Calculated properties

| Formula | System | Functional | Remark | Result |
|---|---|---|---|---|
| TiN(100) slab, initially bare, with H surface coverage of 5.6 atoms per square nanometre | reaction H(g) → H(surface), 0.71 nm² cell | RPBE//r2SCAN+rVV10 | not checked against measurements; a rebuilt layer, which a real surface needn't reach | avg. reaction energy, zero to current coverage -2.07 eV |
| [Fe(C2H2O2S)(H2O)4]+ in aqueous media | octahedral, sextet, ligand bound by 1 carboxyl O and 1 thiol S; ligand, in any protonation state: thioglycolate | ωB97M-V/SMD//B3LYP-D4 with no outer waters | a ligand is largely a radical, so the oxidation state is only formal | Fe–O(carboxyl) Wiberg bond index 0.33; Wiberg bond order from Fe to the ligand's thiol S 0.86; WBI_min(Fe–OH2) 0.14; WBI_max(Fe–OH₂) 0.19 |
| rutile titanium dioxide | Zn at the Ti position, charge 0 | r²SCAN | such values missed their lab check, which had only other elements | Ti 2p E_B(defective) − E_B(pristine) in the initial-state picture for an atom 3.9 Å from the defect centre -0.39 eV |
| clean (110) facet of Mo | reaction Ru(tmm)(CO)3 → C7H5O3Ru* + H* (by C-H scission; Ru(tmm)(CO)3 = tricarbonyl(trimethylenemethane)ruthenium) at a full inhibitor layer of butanethiol (bound by BuSH → C4H9S* + ½ H2; 5.9 per nm²), less one molecule per cell,, 1.54 nm² cell, gas at 10 Pa | transition-state theory on rev-vdW-DF2//r2SCAN+rVV10 | not checked against measurements; an unconfirmed saddle; with estimated vibrations | E_a(from adsorbed state, 250 °C) in the Arrhenius rate law 0.76 eV; log10[k(250 °C)/s⁻¹] for the adsorbed precursor state reacting 3.3; common logarithm of the rate coefficient for the reverse process (per second) at 250 °C 6.2; base-10 logarithm of the reactive sticking coefficient, 250 °C -12.1 |
| reaction Al(CH3)3F(a) → Al(CH3)3(a) + F(a) on Al-terminated γ-TiAl(110) | - | RPBE//rev-vdW-DF2 | the surface itself rearranges; DFT didn't follow the whole path; further bonds break past the saddle | activation barrier relative to the adsorbed reactant 1.17 eV |
| the reaction CHCHCHCHCHC* → CHCCHCHCHC* + H* on Ru/Si-terminated CsCl-type RuSi(110) | - | rev-vdW-DF2 | not checked against measurements | ΔE_rxn (species adsorbed separately) 0.11 eV |
| hydroxylated α-Al2O3(0001), with 15.3 bridging OH per nm² | reaction O-H* + O-AlMe(OiPr)* → (O)2Al(OiPr)* + CH4 (later ligand exchange; following O-H* + AlMe2(OiPr) → O-AlMe(OiPr)* + CH4; the grafted Al is bonded to one O and one OH of the surface), 1.37 nm² cell | r2SCAN+rVV10 | not checked against measurements | E_rxn to fully separated products -0.50 eV; ΔE(ads. products), pre-desorption reaction energy -0.72 eV; desorption energy E_des (gaseous product) 0.22 eV |
| amorphous multicomponent oxide with In, Ga and Zn cations in a mole ratio of 1:3:6 | O atom (bonded to 2 Ga and 1 Zn; 3.97 Å from the defect) at interstitial H (charge +1; as a hydroxyl; nearest metals Zn at 2.4 Å, Zn at 2.5 Å, Zn at 2.6 Å, Zn at 2.8 Å and Zn at 2.9 Å) | r²SCAN | such values missed their lab check; a learned potential made the glass; includes a lasting rearrangement of the glass | ¹⁷O quadrupolar coupling constant C_Q 5.05 MHz; quadrupole asymmetry parameter η 0.36 |